Simulation summary

Q: What does HSE06 on r²SCAN geometries give for an In atom (bonded to 6 O; 3.67 Å from the defect) at interstitial H (charge -1; as a hydroxyl; nearest metals Zn at 2.5 Å, In at 2.7 Å, In at 2.8 Å, Ga at 2.9 Å and Zn at 2.9 Å) in amorphous In-Ga-Zn oxide (In:Ga:Zn = 2:2:1) (remark: such values missed their lab check, which had only other elements; a learned potential made the glass; it may ionize in a larger cell; metals trap two of the electrons, and in HSE06 such forms are almost never as stable as charge +1; includes a lasting rearrangement of the glass)?
A: The indium-115 quadrupolar coupling C_Q is -93 MHz.

Q: What does r²SCAN give for an In atom (bonded to 6 O; to 5 O without the defect; 2.84 Å from the defect) at interstitial H (charge -1; as a hydroxyl; nearest metals In at 2.7 Å, In at 2.8 Å, In at 2.8 Å, In at 2.8 Å and In at 2.9 Å) in a-In-Zn-O (cation ratio In:Zn = 5:1) (remark: such values missed their lab check, which had only other elements; a learned potential made the glass; metals trap two of the electrons, and in HSE06 such forms are almost never as stable as charge +1; includes a lasting rearrangement of the glass)?
A: The indium-115 quadrupolar coupling C_Q is 195 MHz and the η (EFG) is 0.77.